Computed values

1. NaHf2TaN4 in P63/mmc: r²SCAN D_calc 10.76 g/cm3, energy of cohesion 6.67 eV atom⁻¹
2. MgBeSiC2(11-20) surface in #156, against: water: r2SCAN+rVV10 (remark: a learned potential puts a cut that couldn't be used 0.66 J/m² lower) semilocal ionization energy 4.46 eV, EA (semi-local DFT) 2.79 eV
3. Ca2Rh12As7 in P-6: r2SCAN+rVV10 D_calc 9.36 g/cm3, energy above the lowest-energy combination of other phases 6 meV per atom, energy of cohesion 5.27 eV atom⁻¹, Fermi-level density of states 0.61 per eV per atom
4. Tm4Rh7Ge6(111) surface in #229: r²SCAN (remark: on (111), nearest to Rh) CH4 dissociated-state energy with the fragments next to each other (r2SCAN meta-GGA) -0.11 eV
5. BiNiPd2Te3 in #156: PBEsol bulk modulus B 79 GPa
6. Ti4Nb2N7 in #164: r²SCAN modulus of rigidity 175 GPa, elastic modulus 439 GPa
7. L12 YPd3 in #221: r²SCAN bulk modulus B 138 GPa
8. HgPdO2 in P21/c: r2SCAN+rVV10 D_calc 9.90 g/cm3, energy above the lowest-energy combination of other phases -1 meV per atom, energy of cohesion 3.25 eV atom⁻¹
9. NbCu3Po4 in P-43m: r2SCAN+rVV10 ΔEf -0.1 eV atom⁻¹
10. Cu2RhGeSe4(001) surface in #121: RPBE RPBE-calculated hydrogen adsorption energy ΔE_H* 0.02 eV
11. Ni2W(CN)8 in #140: evGW0 from r2SCAN smallest direct gap from eigenvalue self-consistent GW0 3.16 eV
12. Y2C2Sb in C2/m: r2SCAN+rVV10 ΔEf -0.7 eV atom⁻¹
13. Sr4PdSe3 in #166: r²SCAN D_calc 4.70 g/cm3, energy above the lowest-energy combination of other phases 67 meV per atom, energy of cohesion 4.22 eV atom⁻¹
14. Na6Bi2O in C2/m: r2SCAN+rVV10 atomic volume 25 Å³/atom
15. Zr12Co15Al32 in #160, V(Co)⁰, at the Co-rich extreme: r²SCAN E_f 1.7 eV
16. SrLaZnSbO6 in #2, V(O): the study of a defect in HSE06 (with r2SCAN's lattice and size correction) HSE06 energy separation between the deepest anion vacancy level and the nearer band edge 1.75 eV, HSE06 donor charge transition level below the conduction band minimum 1.75 eV
17. WO3 in #113: r2SCAN+U computed Eg^dir 2.63 eV; vs expt.: WO3 (P21/c): smallest direct gap 3.5 eV (direct optical gap, photoelectrochemical)
18. NiIrGe2(102) surface in #4, spin-restricted: r2SCAN+rVV10 vacuum work function 4.8 eV
19. Ru2SnTe in #31: r2SCAN+rVV10 D_calc 10.13 g/cm3, energy above the lowest-energy combination of other phases 184 meV per atom, energy of cohesion 4.89 eV atom⁻¹, Fermi-level density of states 0.57 per eV per atom
20. CuMg3AlTe5(101) surface in #4: r2SCAN+rVV10 ionization potential (IP) 5.3 eV
21. Mn3Ta7O20 in #65: r²SCAN (remark: the magnetic order is undecided) maximum on-site magnetic moment 4.12 μB, μ_0M_s 0.46 T, absolute spin polarisation at the Fermi level 93 %, energy by which FM order is favored over the best competing order 1 meV per magnetic atom
22. Nb4Al4Si4C11 in #156: r²SCAN modulus of rigidity 172 GPa, elastic modulus 413 GPa
23. In2Nb3HS6 in #165: r2SCAN+rVV10, for its lowest face E_surf 0.21 J m⁻², Φ 3.59 eV
24. Ge2SeS3 in P2/c: r2SCAN+rVV10 atomic volume 23 Å³/atom